Computed values

Crystal, Case, Functional, Remark, Result
TiN(100) (clean surface), "reaction Ru(chd)(CO)3 → C9H7O3Ru* + H* (by C-H scission, on the surface's metal atoms; Ru(chd)(CO)3 = tricarbonyl(1,3-cyclohexadiene)ruthenium) at a full inhibitor layer of aniline (bound by aniline → C6H6N* + ½ H2; 4.5 per nm²), less one molecule per cell,, 1.78 nm² cell, gas at 10 Pa", transition-state theory on optB88-vdW//r2SCAN+rVV10, "not checked against measurements; from a constrained structure, not a true saddle; with estimated vibrations", "log10 of the first-order rate constant for reaction of the adsorbed species, in s⁻¹, at 250 °C -8.6"
amorphous Si3N4 with 4.3 NH2 and 4.3 NH per nm², "reaction N-H* + Hf(NMe2)4 → N-Hf(NMe2)3* + HNMe2 (Hf(NMe2)4 = tetrakis(dimethylamido)hafnium) at a full inhibitor layer of octylphosphonic acid (bound by OctPO3H2 + NH2* → PC8H18O3* + NH3; 4.3 per nm²), 1.16 nm² cell", HSE06-D3(BJ)//r2SCAN+rVV10, "not checked against measurements; from a constrained structure, not a true saddle; its edge-sharing tetrahedra may be unusually reactive; one patch of a glass that a learned potential made; other bonds change too; the slab has a lower form", "transition-state energy relative to the separated reactants 12.19 eV; reaction barrier from the adsorbed state 12.78 eV; ΔE_TS, inhibited minus uninhibited surface, each at its best site 13.12 eV"
a-HfO2 (6.7 OH/nm²), "reaction O-H* + Hf(NMe2)4 → O-Hf(NMe2)3* + HNMe2 (Hf(NMe2)4 = tetrakis(dimethylamido)hafnium) at a full inhibitor layer of FC6H4NH2 (bound by FC6H4NH2 + OH* → C6H5NF* + H2O; 3.3 per nm²), 1.19 nm² cell", optB88-vdW//r2SCAN+rVV10, "not checked against measurements; a surface atom is drawn up, over an unknown barrier; from a constrained structure, not a true saddle; one patch of a glass that a learned potential made; the inhibitors move aside, over an unknown barrier", "transition-state energy relative to the separated reactants 0.03 eV; reaction barrier from the adsorbed state 1.16 eV; ΔE_TS, inhibited minus uninhibited surface, each at its best site 2.04 eV"
a-SiO2 (4.1 OH/nm²), "reaction [C6H5O]* + HfCl4 → Cl* + [C6H5O]HfCl3 at a full inhibitor layer of phenol (bound by phenol + OH* → C6H5O* + H2O; 4.1 per nm²), 1.45 nm² cell, gas at 10 Pa", transition-state theory on rev-vdW-DF2//r2SCAN+rVV10, not checked against measurements; one patch of a glass that a learned potential made; the slab has a lower form; with estimated vibrations, "k_B T² d ln k/dT for the reaction from the adsorbed state at 250 °C 2.41 eV; log10 of the first-order rate constant for reaction of the adsorbed species, in s⁻¹, at 250 °C -11.6; log10 of the backward rate constant (s⁻¹) at 250 °C -5.3; decadic logarithm of the reaction probability per incident molecule at 250 °C -24.7"
hydroxylated m-ZrO2(-111) slab carrying 4.5 bridging OH per nm², "reaction O-H* + MoCl5 → O-MoCl4* + HCl at a full inhibitor layer of ethanol (bound by EtOH + OH* → C2H5O* + H2O; 4.5 per nm²), less one molecule per cell,, 1.33 nm² cell, gas at 10 Pa", transition-state theory on rev-vdW-DF2//r2SCAN+rVV10, not checked against measurements; with estimated vibrations, "log10 of the net rate per site in s⁻¹ at 250 °C, ignoring competing reactions 4.1; log10 of the net rate per site in s⁻¹ at 400 °C, ignoring competing reactions 4.1; log10 of the net rate per site in s⁻¹ at 550 °C, ignoring competing reactions 4.0"
bare Ru(0001) slab, "HfCl4 adsorbed on a full inhibitor layer of 1,3-diisopropylimidazol-2-ylidene (bound by IiPr → C9H15N2* + ½ H2; 1.9 per nm²), less one molecule per cell,, 1.57 nm² cell", optB88-vdW//r2SCAN+rVV10, not checked against measurements, "adsorption energy for molecular (undissociated) adsorption, negative if favourable -2.83 eV"
bare Mo(110) slab, "reaction [C5H4N]* + MoF6 → F* + [C5H4N]MoF5* at a full inhibitor layer of pyridine (bound by pyridine → C5H4N* + ½ H2; 4.6 per nm²), 1.54 nm² cell, gas at 10 Pa", transition-state theory on r2SCAN+rVV10, "not checked against measurements; each molecule is taken to wait as the bound ion; from a constrained structure, not a true saddle; the adsorbed precursor is ionized, so this holds only at about one per cell; the product can fall back, so it assumes a further step that takes 1 s; with estimated vibrations", "log10 of the net rate per site in s⁻¹ at 250 °C, ignoring competing reactions -6.9; log10 of the net rate per site in s⁻¹ at 400 °C, ignoring competing reactions -5.6; log10 of the net rate per site in s⁻¹ at 550 °C, ignoring competing reactions -4.7"
bare W(110) slab, "reaction [C2H5O]* + MoO2Cl2 → Cl* + [C2H5O]MoO2Cl* at a full inhibitor layer of ethanol (bound by EtOH → C2H5O* + ½ H2; 6.7 per nm²), less one molecule per cell,, 1.48 nm² cell, gas at 10 Pa", transition-state theory on rev-vdW-DF2//r2SCAN+rVV10, "not checked against measurements; from a constrained structure, not a true saddle; other bonds change too; the adsorbed precursor is ionized, so this holds only at about one per cell; the reference layer relaxed to a lower form; the top may be a constrained point on the way into the layer; with estimated vibrations", "log10 of the net rate per site in s⁻¹ at 250 °C, ignoring competing reactions -0.3; log10 of the net rate per site in s⁻¹ at 400 °C, ignoring competing reactions -0.4; log10 of the net rate per site in s⁻¹ at 550 °C, ignoring competing reactions -0.4"
hydroxylated h-La2O3(0001) with 10.0 OH nm⁻², "reaction O-H* + Ru(tmm)(CO)3 → O-Ru(CO)3(tmm·H)* (Ru(tmm)(CO)3 = tricarbonyl(trimethylenemethane)ruthenium), 1.20 nm² cell", r2SCAN+rVV10, "not checked against measurements; the slab has a lower form; the surface has many forms, and lower ones may exist", "reaction energy to the adsorbed products, relative to the separated reactants -0.34 eV"
OH-terminated a-MoO3 (4.1 OH/nm²) as a model for molybdenum native oxide, "bis(ethylcyclopentadienyl)ruthenium adsorbed on a full inhibitor layer of acetic acid (bound by AcOH + OH* → C2H3O2* + H2O; 4.1 per nm²), less one molecule per cell,, 1.46 nm² cell", transition-state theory on rev-vdW-DF2//r2SCAN+rVV10, not checked against measurements; a structure isn't fully relaxed; one patch of a glass that a learned potential made; the reference layer relaxed to a lower form; with estimated vibrations, "Arrhenius E_des for intact molecular desorption at 250 °C 0.55 eV; lg(k_des/s⁻¹), molecular desorption, T = 150 °C 11.7; lg(k_des/s⁻¹), molecular desorption, T = 250 °C 13.0"
bare Cu(111) slab, "reaction SiH3(NSi2H6) → SiH3* + NSi2H6* at a full inhibitor layer of aniline (bound by aniline → C6H6N* + ½ H2; 5.4 per nm²), less one molecule per cell,, 1.48 nm² cell, gas at 10 Pa", transition-state theory on rev-vdW-DF2//r2SCAN+rVV10, "not checked against measurements; the inhibitors move aside, over an unknown barrier; with estimated vibrations", "log10 of the first-order rate constant for reaction of the adsorbed species, in s⁻¹, at 250 °C -2.0"
"bare TaN(100) (cubic, distorted)", "reaction Hf(NMe2)4 → Hf(NMe2)3* + NMe2* (Hf(NMe2)4 = tetrakis(dimethylamido)hafnium) at a full inhibitor layer of (dimethylamino)trimethylsilane (bound by SiMe3(NMe2) → SiC5H14N* + ½ H2; 1.9 per nm²), 1.54 nm² cell, gas at 10 Pa", transition-state theory on optB88-vdW//r2SCAN+rVV10, "not checked against measurements; from a constrained structure, not a true saddle; its electronic state is in doubt; the ideal slab's distortion is peculiar to this cell; the product can fall back, so it assumes a further step that takes 1 s; the top is only an upper limit; the top may be a constrained point on the way into the layer; the top of the way in, as none of the reaction's own was located; with estimated vibrations", "log10 of the net rate per site in s⁻¹ at 150 °C, ignoring competing reactions -14.3; log10 of the net rate per site in s⁻¹ at 250 °C, ignoring competing reactions -15.8; log10 of the net rate per site in s⁻¹ at 350 °C, ignoring competing reactions -16.8"
"amorphous Ta2O5 with 4.7 OH per nm², carrying the product of O-H* + Ru(acac)3 → O-Ru(acac)2* + Hacac", "reaction Ru(acac)2* + H2 → RuH(acac)* + Hacac, 1.27 nm² cell, gas at 10 Pa", transition-state theory on r2SCAN+rVV10, "not checked against measurements; a higher saddle may lie on the way; a structure isn't fully relaxed; an unconfirmed saddle; from a constrained structure, not a true saddle; one patch of a glass that a learned potential made; the slab has a lower form", "log10 of the net rate per site in s⁻¹ at 150 °C, ignoring competing reactions -7.4; log10 of the net rate per site in s⁻¹ at 250 °C, ignoring competing reactions -4.7; log10 of the net rate per site in s⁻¹ at 350 °C, ignoring competing reactions -3.3; log10 of the net rate per site in s⁻¹ at 450 °C, ignoring competing reactions -2.5"
amorphous WO3 with 4.1 OH per nm² (a model of tungsten's native oxide), "reaction O-H* + Si(nPr)(OMe)3 → O-Si(nPr)(OMe)2* + MeOH (Si(nPr)(OMe)3 = trimethoxy(propyl)silane), 1.46 nm² cell, gas at 10 Pa", transition-state theory on ωB97M-V//r2SCAN+rVV10, "r2SCAN+rVV10 missed its lab check on sticking probabilities; a higher saddle may lie on the way; an approximate top, which may be no true saddle; one patch of a glass that a learned potential made; with estimated vibrations", "log10 of the net rate per site in s⁻¹ at 150 °C, ignoring competing reactions 1.1; log10 of the net rate per site in s⁻¹ at 250 °C, ignoring competing reactions 0.0; log10 of the net rate per site in s⁻¹ at 350 °C, ignoring competing reactions -0.7; log10 of the net rate per site in s⁻¹ at 450 °C, ignoring competing reactions -1.2"
"AlN(0001), with NH2 on three in four of the top Al atoms and NH3 on the rest, carrying the product of N-H* + RuCp2 → N-Ru(C5H5)* + CpH", "H2 adsorbed, 1.00 nm² cell", r2SCAN+rVV10, the polar slab has an unscreened field; the reference surface relaxed to a lower form, "shortest hydrogen–nitrogen distance, from the molecule to the surface 2.82 angstrom; Bader net charge of the adsorbate 0.00 e"
bare Pt(111) slab, "tetrakis(dimethylamido)hafnium adsorbed on a full inhibitor layer of acetic acid (bound by AcOH → C2H3O2* + ½ H2; 7.2 per nm²), less one molecule per cell,, 1.67 nm² cell, gas at 10 Pa", transition-state theory on rev-vdW-DF2//r2SCAN+rVV10, "not checked against measurements; the inhibitors move aside, over an unknown barrier; with estimated vibrations", "lg θ_eq for molecular adsorption at 250 °C, with no reactions considered -7.9"
bare Co(0001) slab, "reaction Hf(NMe2)4 → Hf(NMe2)3* + NMe2* (Hf(NMe2)4 = tetrakis(dimethylamido)hafnium) at a full inhibitor layer of butanal (bound by butanal → C4H7O* + ½ H2; 6.1 per nm²), less one molecule per cell,, 1.47 nm² cell, gas at 10 Pa", transition-state theory on rev-vdW-DF2//r2SCAN+rVV10, "not checked against measurements; a structure isn't fully relaxed; from a constrained structure, not a true saddle; the reference layer relaxed to a lower form; with estimated vibrations", "log10 of the first-order rate constant for reaction of the adsorbed species, in s⁻¹, at 250 °C -28.6"
bare Rh(111) slab, "reaction Ru(EtCp)2 → C14H17Ru* + H* (by C-H scission; Ru(EtCp)2 = bis(ethylcyclopentadienyl)ruthenium) at a full inhibitor layer of (dimethylamino)trimethylsilane (bound by SiMe3(NMe2) → SiC5H14N* + ½ H2; 2.0 per nm²), less one molecule per cell,, 0.99 nm² cell, gas at 10 Pa", transition-state theory on optB88-vdW//r2SCAN+rVV10, not checked against measurements; its electronic state is in doubt; r2SCAN+rVV10's magnetism here may be an artefact; with estimated vibrations, log10 of the backward rate constant (s⁻¹) at 250 °C 6.1; decadic logarithm of the reaction probability per incident molecule at 250 °C -1.0
bare Ir(111) slab, "MoO2Cl2 adsorbed on a full inhibitor layer of butanethiol (bound by BuSH → C4H9S* + ½ H2; 5.7 per nm²), less one molecule per cell,, 1.59 nm² cell", transition-state theory on rev-vdW-DF2//r2SCAN+rVV10, "not checked against measurements; the adsorbed precursor is ionized, so this holds only at about one per cell; with estimated vibrations", "Arrhenius E_des for intact molecular desorption at 400 °C 0.67 eV; lg(k_des/s⁻¹), molecular desorption, T = 250 °C 10.0; lg(k_des/s⁻¹), molecular desorption, T = 400 °C 11.4; lg(k_des/s⁻¹), molecular desorption, T = 550 °C 12.3"
TiC(100) (clean surface), "reaction RuCp2 → Ru(C5H5)* + C5H5* (RuCp2 = bis(cyclopentadienyl)ruthenium), 1.21 nm² cell, gas at 10 Pa", transition-state theory on optB88-vdW//r2SCAN+rVV10, r2SCAN+rVV10 missed its lab check on sticking probabilities; a lower path may exist; a structure isn't fully relaxed; the path was followed in a higher electronic state; with estimated vibrations, "log10 of the net rate per site in s⁻¹ at 150 °C, ignoring competing reactions -15.4; log10 of the net rate per site in s⁻¹ at 250 °C, ignoring competing reactions -12.5; log10 of the net rate per site in s⁻¹ at 350 °C, ignoring competing reactions -10.4; log10 of the net rate per site in s⁻¹ at 450 °C, ignoring competing reactions -9.0"